Simulation summary

formula & symmetry & theory & remark & highest zone-center phonon [cm⁻¹] \\
\hline
ZrAuIn & F$\bar{4}$3m, cubic & r²SCAN & without LO-TO splitting & 175 \\
CaSnO$_{2}$S & P4mm, tetragonal & r²SCAN & without LO-TO splitting & 609 \\
Al$_{2}$(CN$_{2}$)$_{3}$ & R$\bar{3}$c, rhombohedral & r²SCAN & without LO-TO splitting & 2316 \\
RbI3 & Pnma & r²SCAN+rVV10 & without LO-TO splitting & 155 \\
triclinic perovskite BiNiO$_{3}$ & - & r²SCAN+U & without LO-TO splitting & 559 \\
BaPdO$_{2}$ & Cmcm, orthorhombic & r²SCAN & without LO-TO splitting & 576 \\
CaZnCoF$_{6}$ & P$\bar{3}$1c, trigonal & r²SCAN+U & without LO-TO splitting & 487 \\
La$_{2}$ZnNiO$_{6}$ & R$\bar{3}$, rhombohedral & r²SCAN+U & without LO-TO splitting & 659 \\
Sr$_{2}$CaAl$_{2}$As$_{4}$ & C2/m, monoclinic & r²SCAN+rVV10 & without LO-TO splitting & 391 \\
CsYCdSe$_{3}$ & Cmcm, orthorhombic & r²SCAN+rVV10 & without LO-TO splitting & 219 \\
C$_{14}$H$_{14}$CoN$_{2}$O$_{8}$ & P$\bar{1}$, triclinic & r²SCAN+rVV10 & without LO-TO splitting & 3371 \\
BaIrF$_{6}$ & R$\bar{3}$m, rhombohedral & r²SCAN & has imaginary modes; without LO-TO splitting & 623 \\
AuIrSe$_{2}$ & R$\bar{3}$m, rhombohedral & r²SCAN & has imaginary modes; without LO-TO splitting & 277 \\
LaMg$_{2}$NbN$_{4}$ & Pmn2$_{1}$, orthorhombic & r²SCAN & without LO-TO splitting & 816 \\
BaPbSi$_{2}$O$_{6}$ & Cmcm, orthorhombic & r²SCAN & without LO-TO splitting & 1116 \\
DyAgTe2 & P-421m & r²SCAN+rVV10 & without LO-TO splitting & 154 \\